{"compound": "BaCl2F8", "space_group": "No. 82", "method": "r2SCAN", "zz component of the Cl electric-field-gradient tensor in its principal axis system [×10²¹ V/m²]": -77.1, "asymmetry parameter η of the Cl EFG tensor": 0.03, "absolute value of eQV_zz/h at the chlorine nucleus [MHz]": 152, "highest nuclear quadrupole resonance frequency of chlorine [MHz]": 76.2}